tetragonal Ca₂Ir₄AlSi₃ in P4̄m2, 193Ir Mössbauer resonance
functional: r2SCAN meta-GGA
mean isomer shift δ with respect to metallic iridium: 0.85 mm/s

Rb5I3Br2 in C2/m
functional: r2SCAN shifted to the HSE06 gap+SOC
direct absorption edge (α = 1 μm⁻¹): 4.68 eV
calculated offset of the absorption onset above the band gap: 0.10 eV
direct absorption edge (α = 10 μm⁻¹): 5.75 eV
direct-transition absorption coefficient α(589 nm): 0.00 per μm
maximum theoretical PV efficiency for a 0.5-micrometer-thick absorber (direct absorption only): 0.0 %